Computed values

Calculations on a Mo-for-Al substitution in alpha-alumina in R-3c (charge -1, spin 1, about C3 symmetry, nucleus: O with 3 Al at 1.80 to 2.00 Å and 1 Mo at 2.12 Å, 2.12 Å from the atom with the most spin, mean of 3 alike) with PBEsol on HSE06 geometries yield an isotropic ¹⁷O hyperfine coupling a of 1.61 MHz, an axial ¹⁷O hyperfine coupling b (A∥ = a + 2b) of -1.82 MHz, a quadrupole coupling eQVzz/h of ¹⁷O of 2.27 MHz and a net spin on the atom (in its Voronoi cell) of 0.053 electrons.
With r2SCAN on HSE06 geometries, we obtain for Ti on Hf's site in HfO2 in Pca21 (charge -2, spin 1, about C1 symmetry, nucleus: O with 2 Hf at 2.03 to 2.04 Å and 1 Ti at 2.15 Å, 2.15 Å from the atom with the most spin) (remark: the electron may be partly the host's own; in a test radical the isotropic part was over 25% off the all-electron value) an isotropic ¹⁷O hyperfine coupling a of 1.83 MHz and an axial ¹⁷O hyperfine coupling b (A∥ = a + 2b) of 0.24 MHz.
With r2SCAN on HSE06 geometries, we obtain for an Os-for-Zr substitution in monoclinic zirconia in P2<sub>1</sub>/c (charge +2, spin 1, about C1 symmetry, nucleus: O with 1 Os at 1.93 Å and 2 Zr at 2.19 to 2.21 Å, 1.93 Å from the atom with the most spin) (remark: in a test radical the isotropic part was over 25% off the all-electron value) an isotropic ¹⁷O hyperfine coupling a of -11.4 MHz and an axial ¹⁷O hyperfine coupling b (A∥ = a + 2b) of -9.83 MHz.
With HSE06, we obtain for a Rh-for-Hf substitution in ordered Hf<sub>0.5</sub>Zr<sub>0.5</sub>O<sub>2</sub> in Pc (polar orthorhombic phase, Hf and Zr in alternate (001) planes, charge 0, spin 1/2, about C1 symmetry, nucleus: O with 1 Rh at 2.07 Å, 2 Zr at 2.13 to 2.25 Å and 1 Hf at 2.35 Å, 2.07 Å from the atom with the most spin) an isotropic ¹⁷O hyperfine coupling a of -26.9 MHz, an axial ¹⁷O hyperfine coupling b (A∥ = a + 2b) of -16.3 MHz, a quadrupole coupling eQVzz/h of ¹⁷O of -4.57 MHz, a field-gradient asymmetry η of 0.44, a net spin on the atom (in its Voronoi cell) of 0.095 electrons and a net s spin on the atom (in its PAW sphere) of 0.004 electrons.